Simulation summary

1. cadmium(II) oxide (P63/mmc, #194): PBEsol density of states within about 0.2 eV of the Fermi energy 0.153 states/eV per atom, avg. Fermi velocity v_F 1.755 10⁵ m/s, Voigt–Reuss–Hill shear modulus 24.46 GPa, Young's modulus (Voigt–Reuss–Hill average) 68.60 GPa, relative energy (rocksalt phase = 0) 31.88 meV atom⁻¹, Voigt-Reuss-Hill Poisson ratio ν_VRH 0.402